{"formula": "Li2EuGeSe4", "sg": "I-42m", "xc": "r²SCAN", "magnitude of e²qQ/h at the Eu site [MHz]": 42.2, "maximum europium nuclear quadrupole resonance (NQR) frequency [MHz]": 12.7, "electric field gradient (EFG) Vzz at germanium nuclei [×10²¹ V/m²]": 0.74, "ηQ(Ge)": 0.00, "magnitude of e²qQ/h at the Ge site [MHz]": 3.49, "maximum germanium nuclear quadrupole resonance (NQR) frequency [MHz]": 0.582}
{"formula": "C16H17NO3S", "sg": "P-1", "xc": "r2SCAN+rVV10", "magnitude of e²qQ/h at the S site [MHz]": 30.5, "maximum sulfur nuclear quadrupole resonance (NQR) frequency [MHz]": 17.2}
{"formula": "TiHoGe", "sg": "P4/nmm", "xc": "r²SCAN", "magnitude of e²qQ/h at the Ge site [MHz]": 6.59, "maximum germanium nuclear quadrupole resonance (NQR) frequency [MHz]": 1.10}
{"formula": "ZrAuKTe2Se", "sg": "P2_1/m", "xc": "r2SCAN+rVV10", "magnitude of e²qQ/h at the Zr site [MHz]": 17.2, "maximum zirconium nuclear quadrupole resonance (NQR) frequency [MHz]": 4.76, "electric field gradient (EFG) Vzz at selenium nuclei [×10²¹ V/m²]": 20.2, "ηQ(Se)": 0.18}
{"formula": "Ca2NI", "sg": "P6_3/mmc", "xc": "r²SCAN", "magnitude of e²qQ/h at the N site [MHz]": 0.401, "maximum nitrogen nuclear quadrupole resonance (NQR) frequency [MHz]": 0.301, "electric field gradient (EFG) Vzz at iodine nuclei [×10²¹ V/m²]": 23.3, "ηQ(I)": 0.00, "magnitude of e²qQ/h at the I site [MHz]": 387, "maximum iodine nuclear quadrupole resonance (NQR) frequency [MHz]": 116}
{"formula": "Ga2MgGe", "sg": "P4/mmm", "xc": "r²SCAN", "magnitude of e²qQ/h at the Ga site [MHz]": 7.98, "maximum gallium nuclear quadrupole resonance (NQR) frequency [MHz]": 4.11, "electric field gradient (EFG) Vzz at germanium nuclei [×10²¹ V/m²]": 9.41, "ηQ(Ge)": 0.00, "magnitude of e²qQ/h at the Ge site [MHz]": 44.6, "maximum germanium nuclear quadrupole resonance (NQR) frequency [MHz]": 7.43}
{"formula": "Bi4HfScCa2", "sg": "P2/m", "xc": "r2SCAN+rVV10", "magnitude of e²qQ/h at the Hf site [MHz]": 308, "maximum hafnium nuclear quadrupole resonance (NQR) frequency [MHz]": 60.9}
{"formula": "MnCrYbP2", "sg": "I-4m2", "xc": "r²SCAN", "magnitude of e²qQ/h at the Mn site [MHz]": 26.4, "maximum manganese nuclear quadrupole resonance (NQR) frequency [MHz]": 7.91, "electric field gradient (EFG) Vzz at phosphorus nuclei [×10²¹ V/m²]": 3.02, "ηQ(P)": 0.13}
{"formula": "In3Co2Ca", "sg": "Cmcm", "xc": "r²SCAN", "magnitude of e²qQ/h at the Co site [MHz]": 13.3, "maximum cobalt nuclear quadrupole resonance (NQR) frequency [MHz]": 2.81}
{"formula": "AlMn2Ti3", "sg": "P4/mmm", "xc": "r²SCAN", "magnitude of e²qQ/h at the Al site [MHz]": 2.87, "maximum aluminum nuclear quadrupole resonance (NQR) frequency [MHz]": 0.862}
{"formula": "CuZn5Ga", "sg": "C2/c", "xc": "r²SCAN", "magnitude of e²qQ/h at the Ga site [MHz]": 25.7, "maximum gallium nuclear quadrupole resonance (NQR) frequency [MHz]": 13.4}
{"formula": "CoNi2Cl6", "sg": "C2/m", "xc": "r2SCAN+U+rVV10", "magnitude of e²qQ/h at the Co site [MHz]": 94.9, "maximum cobalt nuclear quadrupole resonance (NQR) frequency [MHz]": 20.2}
{"formula": "NiPd", "sg": "Cmcm", "xc": "r²SCAN", "magnitude of e²qQ/h at the Pd site [MHz]": 20.8, "maximum palladium nuclear quadrupole resonance (NQR) frequency [MHz]": 5.68}
{"formula": "MgAg3ZnAl", "sg": "Cmcm", "xc": "r²SCAN", "magnitude of e²qQ/h at the Zn site [MHz]": 2.25, "maximum zinc nuclear quadrupole resonance (NQR) frequency [MHz]": 0.650, "electric field gradient (EFG) Vzz at aluminum nuclei [×10²¹ V/m²]": -0.50, "ηQ(Al)": 0.64, "magnitude of e²qQ/h at the Al site [MHz]": 1.77, "maximum aluminum nuclear quadrupole resonance (NQR) frequency [MHz]": 0.497}
{"formula": "MnMgF6", "sg": "P-31c", "xc": "r2SCAN+U", "magnitude of e²qQ/h at the Mn site [MHz]": 2.00, "maximum manganese nuclear quadrupole resonance (NQR) frequency [MHz]": 0.599, "electric field gradient (EFG) Vzz at fluorine nuclei [×10²¹ V/m²]": 15.1, "ηQ(F)": 0.15}
{"formula": "Mg(SCN)2·4H2O", "sg": "P2_1/c", "xc": "r2SCAN+rVV10", "magnitude of e²qQ/h at the Mg site [MHz]": 5.31, "maximum magnesium nuclear quadrupole resonance (NQR) frequency [MHz]": 1.46, "electric field gradient (EFG) Vzz at carbon nuclei [×10²¹ V/m²]": -3.37, "ηQ(C)": 0.04, "electric field gradient (EFG) Vzz at sulfur nuclei [×10²¹ V/m²]": 21.5, "ηQ(S)": 0.12}
{"formula": "GaPd2Sm", "sg": "Pnma", "xc": "r²SCAN", "magnitude of e²qQ/h at the Ga site [MHz]": 22.0, "maximum gallium nuclear quadrupole resonance (NQR) frequency [MHz]": 11.0}
{"formula": "HfTiPdCu", "sg": "P4mm", "xc": "r²SCAN", "magnitude of e²qQ/h at the Ti site [MHz]": 8.95, "maximum titanium nuclear quadrupole resonance (NQR) frequency [MHz]": 1.92, "electric field gradient (EFG) Vzz at palladium nuclei [×10²¹ V/m²]": -6.07, "ηQ(Pd)": 0.00, "magnitude of e²qQ/h at the Pd site [MHz]": 96.8, "maximum palladium nuclear quadrupole resonance (NQR) frequency [MHz]": 29.0}
{"formula": "Ga2SrSb2", "sg": "R-3m", "xc": "r2SCAN+rVV10", "magnitude of e²qQ/h at the Ga site [MHz]": 23.3, "maximum gallium nuclear quadrupole resonance (NQR) frequency [MHz]": 11.6, "electric field gradient (EFG) Vzz at antimony nuclei [×10²¹ V/m²]": -13.7, "ηQ(Sb)": 0.00, "magnitude of e²qQ/h at the Sb site [MHz]": 179, "maximum antimony nuclear quadrupole resonance (NQR) frequency [MHz]": 53.8}
{"formula": "C20H34N2NiO10", "sg": "P-1", "xc": "r2SCAN+rVV10", "magnitude of e²qQ/h at the Ni site [MHz]": 20.6, "maximum nickel nuclear quadrupole resonance (NQR) frequency [MHz]": 10.3}
{"formula": "C12H14CoN4O6S2", "sg": "P2_1/c", "xc": "r2SCAN+rVV10", "magnitude of e²qQ/h at the S site [MHz]": 36.3, "maximum sulfur nuclear quadrupole resonance (NQR) frequency [MHz]": 18.2}
{"formula": "IrCoGe", "sg": "Pnma", "xc": "r²SCAN", "magnitude of e²qQ/h at the Ge site [MHz]": 36.8, "maximum germanium nuclear quadrupole resonance (NQR) frequency [MHz]": 6.14}
{"formula": "NaBa3PaO6", "sg": "R-3c", "xc": "r²SCAN", "magnitude of e²qQ/h at the Ba site [MHz]": 40.8, "maximum barium nuclear quadrupole resonance (NQR) frequency [MHz]": 20.4, "electric field gradient (EFG) Vzz at protactinium nuclei [×10²¹ V/m²]": 8.17, "ηQ(Pa)": 0.00, "electric field gradient (EFG) Vzz at oxygen nuclei [×10²¹ V/m²]": -1.95, "ηQ(O)": 0.15}
{"formula": "InAg6Mg2", "sg": "P4_2/mnm", "xc": "r²SCAN", "magnitude of e²qQ/h at the In site [MHz]": 38.2, "maximum indium nuclear quadrupole resonance (NQR) frequency [MHz]": 6.10}